{"formula": "Sc4AsTe3", "sg": "P63/mmc", "xc": "r2SCAN+rVV10", "volume [Å³ per atom]": 23.9}